First-principles data

When a (110)-oriented surface of indium antimonide (4.7 Å slab) is calculated with DFT (PBE), the electron affinity χ is 3.78 eV. In experiments on it, the electron affinity is 4.59 eV (single crystal, (110) face, photoelectric threshold minus gap).

When a (11-20)-oriented surface of rhombohedral AlAs₅Ga₄ (R3m) (6.1 Å slab) is calculated with optB88-vdW, the electron affinity χ is 4.69 eV.

When a sheet of In2Sb6Se6TeS5 is calculated with LAK (remark: doubtful), the electron affinity χ is 4.23 eV.

We ran DFT (PBEsol) on a sheet of SnGeSe2 (P21/m) (2 layers) and found that its electron affinity χ is 4.13 eV.

When a (100)-oriented surface of tetragonal zirconium titanate (I-4m2) (3.9 Å slab) is calculated with HSE06 hybrid DFT, the electron affinity χ is 3.01 eV.

We ran HSE06 hybrid DFT on a (10-10)-oriented surface of wurtzite aluminum phosphide (P6₃mc) (6.7 Å slab) and found that its electron affinity χ is 3.65 eV.

When a sheet of LiOH (P4/nmm) (3 layers) is calculated with HSE06@PBE, the electron affinity χ is 0.83 eV.

We ran HSE06@PBE on a 2D form of rhombohedral BiSbSe₂Te (R3m) (2-layer) and found that its electron affinity χ is 4.52 eV.

When a (11-20)-oriented surface of rhombohedral Al₂CS (R3m) (3.5 Å slab) is calculated with DFT (PBE), the electron affinity χ is 3.05 eV.

When a (11-20)-oriented surface of wurtzite cadmium telluride (P6₃mc) (11.5 Å slab) is calculated with DFT (PBEsol), the electron affinity χ is 3.88 eV. Experimentally, CdTe (F-43m) has an electron affinity of 4.28 eV (p-type).

We ran HSE06@PBE on a 2D form of rhombohedral BiSbTe₃ (R3m) (3-layer) (remark: doubtful) and found that its electron affinity χ is 4.15 eV.

When a (100)-oriented surface of tetragonal GeO₄Si (P-42₁m) (6.5 Å slab) is calculated with HSE06@PBE, the electron affinity χ is 5.09 eV.

We ran PBE+D3(BJ) on the (001) surface of α-cristobalite SiO2 (P41212) (21.1 Å film) and found that its electron affinity χ is 4.05 eV. When SiO2 (amorphous) is measured, the electron affinity is 0.9 eV (300 K, approximate).

We ran r2SCAN meta-GGA on a (11-20)-oriented surface of trigonal Li₂N₂Sn (P-3m1) (9.8 Å slab) and found that its electron affinity χ is 3.40 eV.

When a (001) film of Ba2SnO4 (about 13 Å thick) is calculated with DFT (PBE), the electron affinity χ is 1.23 eV.

We ran DFT (PBE) on a (11-20)-oriented surface of trigonal AlGaIn₂P₄ (P3m1) (8.1 Å slab) and found that its electron affinity χ is 3.76 eV.

We ran DFT (PBEsol) on a (11-20)-oriented surface of trigonal As₂Cd₄S (P3m1) (11.1 Å slab) and found that its electron affinity χ is 4.47 eV.

We ran HSE06@PBE on the (110) surface of ZnO (F-43m) (11.3 Å film) and found that its electron affinity χ is 4.70 eV. In experiments on ZnO (P63mc), the electron affinity is 4.35 eV (approximate).

When a sheet of GaS (R-3m) (3 layers) is calculated with HSE06@PBE, the electron affinity χ is 3.48 eV.

When a (11-20)-oriented surface of rhombohedral scandium aluminate (R-3) (7.5 Å slab) is calculated with r2SCAN meta-GGA, the electron affinity χ is 2.63 eV.

We ran DFT (PBEsol) on a sheet of PtAsBr (P3m1) (2 layers) (remark: doubtful) and found that its electron affinity χ is 3.90 eV.

When a (001)-oriented surface of orthorhombic GeSi (Pmma) (5.6 Å layer with hydrogen surface passivation) is calculated with vdW-DF2, the electron affinity χ is 3.54 eV.

We ran HSE06@PBE on a (11-20)-oriented surface of trigonal lanthanum yttrium sulfide (P3m1) (9.0 Å slab) and found that its electron affinity χ is 2.09 eV.

When a (11-20)-oriented surface of trigonal zinc germanium nitride (P3m1) (4.8 Å slab) is calculated with DFT (PBEsol), the electron affinity χ is 5.08 eV.